Simulation summary

reaction Ta(CH₃)₃Cl₂* → Ta(CH₂)(CH₃)₂Cl₂* + H* on Al-terminated Al₃Ta(110) precovered with 17.2 H per nm², A = 1.4 nm² by harmonic transition-state theory on RPBE//rev-vdW-DF2 (remark: the surface itself rearranges; the layer rearranges into a higher form than its reference, and a lower one may exist; the search may have missed a lower arrangement of the layer; may include a further rebuilding of the surface; a lower path may have been missed; may be too fast, as any rise to the separated fragments isn't counted; the reactant is unbound in this method, so this means little) → log₁₀ of the forward rate constant kf (s⁻¹) at 200 °C -5.8, log₁₀ of the forward rate constant kf (s⁻¹) at 300 °C -2.8, log₁₀ of the forward rate constant kf (s⁻¹) at 400 °C -0.7
F-substituted rutile GeO₂ (P42/mnm) ([F] = 7.5×10²⁰ cm⁻³, 1.04% of O sites), periodically repeated neutral dopants, lattice constants fixed at the undoped r2SCAN values, no SOC by LAK on r²SCAN geometries (remark: the same calculation in HSE06 missed its lab check) → calculated band gap change of the undoped host at the same electron concentration in a jellium background 0.003 eV, blue shift of the absorption edge of the undoped host at the same electron concentration in jellium 1.027 eV, electron optical effective mass (undoped host, same electron concentration, jellium background) 0.415 m₀, intraband plasma frequency of the pure host at equal electron doping with a homogeneous neutralizing background 1.57 eV
monolayer of WS2, one impact of a neutral 5 eV H atom, incident along the normal, on a line that passes 0.49 Å from S at the top and 1.42 Å from W 1.6 Å below the top, slab at 0 K by r²SCAN molecular dynamics (remark: not checked against measurements; one trajectory, not a mean) → reflected H kinetic energy 4.68 eV, scattered H energy normalized to its incident energy 93.6 %, polar exit angle θf of scattered H, measured from the normal 75 °, change in flight direction of the H projectile on reflection 105 °
amorphous In-Ga-O with In:Ga = 1:5, In atom (with a share of the trapped electrons; neighbours O at 2.14, 2.31, 2.38, 2.38 and 2.39 Å; nearest metal Ga at 2.66 Å; 1.99 Å from the defect) at an O vacancy (charge 0; the missing O was bonded to 1 In and 2 Ga; nearest metals Ga at 1.4 Å, In at 2.0 Å, Ga at 2.7 Å, Ga at 2.9 Å and Ga at 3.3 Å) by r²SCAN ΔSCF (remark: not checked against measurements; a learned potential made the glass) → core-electron binding energy shift ΔCEBE of In 3d from the In mean in the defect-free film -0.32 eV
dissociative electron attachment to gas-phase RhCl(CO)₃ yielding Cl⁻ and Rh(CO)₃ by CCSD(T)//ωB97X-D3(BJ) (remark: not checked against measurements) → thermodynamic threshold energy at 0 K 0.19 eV
first intermediate in the cleavage of the Sn–O bond of the SnO₂ cluster model Sn(OH)₃-OSn(OH)₃ by HF₂⁻ in water, 4 further explicit waters, etchant at 1 mol/L, a path on which the metal first binds the new group; at this point: with the bond whole and a new group other than water on the metal by B3LYP-D4/C-PCM → Sn–O distance to the leaving group 2.133 Å, tin–fluorine distance in the new bond 2.026 Å, entering group–reaction centre–leaving group bond angle 89 °
aqueous cleavage of the Si-N bond of Si(OSi(OH)3)(OH)2-NHSiH3 (a cluster model of nitride with silica on it) by H2F3⁻, 3 added explicit waters, c(etchant) = 1 mol/L, along the associative path by ωB97M-V/SMD//B3LYP-D4 (remark: this method missed its lab check) → free energy of the pre-reaction complex with respect to the isolated reactants at 25 °C 14.0 kJ mol⁻¹, G(TS1) − G(separated reactants) for Si–F formation at 25 °C 33.9 kJ mol⁻¹, G(adduct intermediate) − G(separated reactants) at 25 °C -28.2 kJ mol⁻¹, relative free energy of TS2 at 25 °C (Si-N cleavage, separated reactants taken as zero) -17.0 kJ mol⁻¹, ΔGPC relative to isolated reactants (T = 25 °C) -58.6 kJ mol⁻¹
rutile SnO2 [P42/mnm], Ni on Sn's site, charge +1, spin 1/2, about C2v symmetry by r²SCAN on HSE06 geometries → total spin population on the Ni atoms -0.01 electrons, total spin population on the O atoms 1.04 electrons, total spin population on the Sn atoms -0.03 electrons
zircon-type ZrSiO₄, complex of a F dopant on an O site and an O vacancy, charge 0, spin 1/2, about Cs symmetry, nucleus: F with 2 Zr at 2.09 to 2.28 Å and 1 Si at 2.33 Å, part of the defect, 2.33 Å from the atom with the most spin by DD-PBE0 on HSE06 geometries (remark: this charge is never the stable one) → ¹⁹F isotropic hyperfine interaction A_iso 398 MHz, anisotropic ¹⁹F hyperfine constant b (A∥ = a + 2b) 46.7 MHz, N↑ − N↓ in the atom's Voronoi cell 0.056 electrons
bare (111)-oriented iridium surface, O atom (in C5H7O2; bonded to C, and to Ir of the surface; O-C 1.25 Å, O-surface Ir 2.14 Å) of the adsorbed product of the step Cu(acac)2 → Cu(acac)* + acac*, areal coverage of 0.98 per square nanometer by r²SCAN on r²SCAN+rVV10 geometries (remark: the product may have lower forms) → ground-state Bader charge of O -1.12 e, Bader atomic charge q(O) in the core-hole final state, hole charge counted -0.73 e, number of electrons gained by the adsorbate on core-hole formation from Bader analysis, which overestimates the charge transfer 0.75
monoclinic ZrO₂, complex of a Hf dopant on a Zr site and a N dopant on an O site, charge 0, spin 1/2, on the O site with 3 Zr at a mean 2.09 Å, about C1 symmetry, nucleus: O with 3 Zr at 2.04 to 2.17 Å, 2.79 Å from the atom with the most spin by r²SCAN on HSE06 geometries (remark: this charge is never the stable one; in a test radical the isotropic part was over 25% off the all-electron value) → Fermi contact hyperfine coupling a_iso of ¹⁷O -13.4 MHz, ¹⁷O anisotropic HFCC A_aniso (A∥ = A_iso + 2A_aniso) -6.41 MHz
one water molecule incorporated either molecularly or dissociatively (two OH) in amorphous GaZnO of composition Ga:Zn = 5:1, at a site beside a void where it rests at charge 0 as a whole molecule, with O bonded to Ga at 1.96 Å by HISS (remark: a learned potential made the glass; not checked against measurements, and a related check on crystals missed; one site in one model) → energy of the dissociated state (two OH groups) relative to the molecular state 0.44 eV
niobium silicide NbSi₂ [P6₂22], C40-type, [0001] tensile loading, transverse and shear stresses relaxed by DFT (PBEsol) → tensile stress (true) at 1% extension 4.05 GPa, tensile stress (true) at 2.5% extension 9.62 GPa, tensile stress (true) at 5% extension 17.4 GPa, tensile stress (true) at 7.5% extension 23.3 GPa, tensile stress (true) at 10% extension 28.2 GPa, tensile stress (true) at 12.5% extension 32.2 GPa
ferroelectric orthorhombic HfO₂, Ta dopant on a Hf site, charge -1, spin 1, about C1 symmetry, nucleus: O with 3 Hf at 2.03 to 2.14 Å, 3.54 Å from the atom with the most spin by HSE06 hybrid DFT (remark: the electron may be partly the host's own) → Fermi contact hyperfine coupling a_iso of ¹⁷O -5.01 MHz, ¹⁷O anisotropic HFCC A_aniso (A∥ = A_iso + 2A_aniso) -0.96 MHz, ¹⁷O CQ 1.69 MHz, asymmetry parameter of the electric-field-gradient (EFG) tensor 0.47, N↑ − N↓ in the atom's Voronoi cell 0.023 electrons, l = 0 projected spin population in the atom's PAW sphere 0.001 electrons
4H-SiC, complex of a Si antisite on the C site and an interstitial O atom, 4H polytype, charge +1, spin 1/2, on the quasi-cubic site of C, about C1 symmetry, nucleus: C with 4 Si at 1.86 to 1.90 Å, 3.08 Å from the atom with the most spin, mean of 2 alike by HSE06 hybrid DFT (remark: this charge is never the stable one) → smallest-magnitude principal value of the ¹³C hyperfine tensor 9.85 MHz, ¹³C hyperfine principal value A2 (intermediate in magnitude) 10.0 MHz, ¹³C hyperfine principal value Azz (largest in magnitude) 18.2 MHz, core-polarization correction to the ¹³C Fermi-contact hyperfine coupling -2.72 MHz
the reaction CNH2* → CNH* + H* on Al-terminated NiAl(100) by harmonic transition-state theory on rev-vdW-DF2 (remark: this method missed its lab check on barriers) → log₁₀ of the forward rate constant kf (s⁻¹) at 200 °C 4.9, log₁₀ of the forward rate constant kf (s⁻¹) at 300 °C 6.3, log₁₀ of the forward rate constant kf (s⁻¹) at 400 °C 7.3, common logarithm of the rate constant of the back reaction in s⁻¹ per site, at 300 °C and unit coverages -3.4
diamond cubic Si [Fd3̄m], complex of a Ga substitutional and a Zn substitutional, total spin moment of 1 μB in the 0 charge state and 0 μB in the -1 charge state by DD-r²SCAN (remark: depends on the cell's size) → (0/-1) thermodynamic transition level above the valence band edge 0.22 eV, (0/-1) thermodynamic transition level below the conduction band edge 0.92 eV
cubic Y2O3 [Ia-3], Cu on Y's site, charge 0, spin 1, on the Y site with 6 O at a mean 2.28 Å, about S6 symmetry, nucleus: O with 1 Cu at 2.13 Å and 3 Y at 2.28 to 2.32 Å, 2.13 Å from the atom with the most spin, mean of 6 alike by r²SCAN on HSE06 geometries (remark: in a test radical the isotropic part was over 25% off the all-electron value) → Fermi contact hyperfine coupling a_iso of ¹⁷O -25.0 MHz, ¹⁷O anisotropic HFCC A_aniso (A∥ = A_iso + 2A_aniso) -13.6 MHz
substitution of Si by Ru at the coincidence interface formed by the Si-terminated (111) surface of CoSi₂ and the (0001) surface of β-Si₃N₄, one solute per 0.49 nm² of interface, lattice-matched at 4:1 surface cells with a 0° twist, mismatch strain of -1.2% and -1.2% taken up by Si₃N₄ by RPBE (remark: not checked against measurements; an idealized interface, with no sites tried inside the Si3N4; depends on the coverage, as the cell is narrow) → segregation energy at the most stable site, relative to a substitutional site in bulk CoSi₂ (negative = favorable segregation) -0.37 eV
exchange reaction SnCl₂(g) + SiH(CH₃)₃(g) → SnHCl(g) + SiCl(CH₃)₃(g) by CCSD(T)//ωB97X-D3(BJ) (remark: not checked against measurements) → enthalpy of reaction at 298 K 35.9 kJ mol⁻¹
ferroelectric Pca2_1 Hf₀.₅Zr₀.₅O₂(001) film sandwiched between O-terminated RuO₂(100) electrodes under short-circuit conditions, 8 cation planes thick, ordered alloy, rutile RuO2 strained to fit the film, abrupt single-domain model, polarization counted from cubic fluorite, with 1/2 H added for each outermost cation at its top interface, polarized toward the top interface by HSE06 band edges on the r²SCAN+rVV10 line-up (remark: this method missed its lab check; an electrode reconstructed; sensitive to spin) → electron SBH at the interface on the tail side of the polarization vector 4.03 eV, Schottky barrier for electrons ΦBn (P toward the contact) 2.66 eV, hole barrier height for polarization directed away from the interface 1.72 eV, hole Schottky barrier height with polarization pointing toward the interface 3.09 eV
Ga at the Σ5 (310)[001] symmetric tilt grain boundary in fcc Al, substituting for Al 1.3 Å from the boundary plane, one solute atom per 1.01 nm² by r2SCAN meta-GGA (remark: this method missed its lab check) → dopant or impurity segregation energy, bulk Al substitutional site as zero (negative if trapped) -0.26 eV
amorphous In-Zn-O with In:Zn = 1:2, O atom (bonded to 4 Zn at 1.92 to 2.14 Å), quenched, defect-free, sample ID 7 by HSE06 on r²SCAN geometries (remark: such values missed their lab check; a learned potential made the glass; the sign means little, as η is near 1) → ¹⁷O quadrupolar coupling constant C_Q 2.39 MHz
ZnO (hexagonal, P63mc) with 6.25% Ti occupancy on the Zn site (2.6×10²¹ cm⁻³), neutral-dopant supercell, cell held at the pristine r2SCAN lattice, mirror-only site symmetry, spin-orbit coupling omitted by r2SCAN meta-GGA (remark: the same calculation in HSE06 missed its lab check; another form is close in energy, and other methods may prefer it) → Burstein–Moss shift of the undoped host at the same electron concentration in the rigid-band approximation 1.998 eV, optical mass for the same number of electrons added to the frozen bands of the undoped host 0.584 m₀, unscreened free-carrier plasma energy from rigid filling of the undoped host's conduction bands to the same electron concentration 2.50 eV
Co substituting for Ni at the Σ5 (310)[001] symmetric tilt grain boundary in fluorite NiSi2, most stable site, one solute atom per 0.92 nm² by r2SCAN meta-GGA → d_min(Co-Si) at the Co solute 2.27 Å, Bader charge of the Co solute -1.02 e, Voronoi volume of the Co solute 10.7 Å³
Al₇BN₈ [Cm], Ir dopant on an Al site, atomically ordered alloy, substitution at the 4b Wyckoff site, 4 neighbouring N atoms, average site–N distance 1.90 Å by r2SCAN meta-GGA → iridium Bader net charge at a total defect charge of -4 -1.28 e
cubic perovskite SrTiO₃, interstitial Cr atom, each chemical potential set to the energy per atom of the pure element by r²SCAN with HSE06 band edges (remark: a lower state may be missing; not checked against measurements) → most stable charge state with the Fermi level at midgap 3 e
H₃O⁺-mediated Si–Ge bond hydrolysis in Si(OH)₃–GeH₃ (SiGe cluster model) in aqueous solution, 3 added explicit waters, c(etchant) = 1 mol/L, along the associative path by ωB97M-V/SMD//B3LYP-D4 (remark: this method missed its lab check; probably too high, as the hydronium must stay beside the bond; ωB97M-V's barriers for Ge and SiGe are far above those from measured etch rates) → gas-phase electronic term ΔE‡_gas of the Gibbs energy of activation at 25 °C 198.9 kJ mol⁻¹, implicit-solvent correction to the activation free energy at 25 °C -142.5 kJ mol⁻¹, contribution of the zero-point energy change to the free energy of activation at 25 °C 10.1 kJ mol⁻¹, thermal enthalpy term ΔH‡_therm of the Gibbs energy of activation at 25 °C -6.4 kJ mol⁻¹, -TΔS term in the Gibbs free energy barrier at 25 °C 64.4 kJ mol⁻¹
a-InGaZnO (In:Ga:Zn = 2:3:1), In atom (bonded to 5 O at 2.08 to 2.17 Å), quenched, defect-free, sample ID 7 by HSE06 on r²SCAN geometries (remark: such values missed their lab check, which had only other elements; a learned potential made the glass; the sign means little, as η is near 1) → QCC C_Q for In-115 169 MHz
cadmium telluride CdTe [F4̄3m], pure shear stress on the (111) plane in the [1̄1̄2] direction by r2SCAN meta-GGA (remark: past the first instability in r2SCAN) → lowest vibrational frequency of a small supercell strained 28% in shear (rigid translations removed, imaginary shown as negative) 0.59 THz, lowest vibrational frequency of a small supercell strained 31.5% in shear (rigid translations removed, imaginary shown as negative) 0.46 THz, lowest vibrational frequency of a small supercell strained 35% in shear (rigid translations removed, imaginary shown as negative) 0.26 THz
AlF3 adsorbed on Pt(111) by RPBE//rev-vdW-DF2 (remark: the same calculation in rev-vdW-DF2 missed its lab check) → ΔE_ads (negative for stable adsorption) -0.34 eV, energy of formation from Al(s), HF(g) and H₂(g) -3.85 eV
dissociation of MoO(HCl)(NH)* into MoO(NH)* and HCl* on Mo/N-terminated β-Mo₂N(001) by RPBE//rev-vdW-DF2 (remark: the program warned about an electronic state; no saddle was found on the path; the top lies below the separated reactants or products) → energy of the highest point on the proposed path relative to the adsorbed reactant 0.00 eV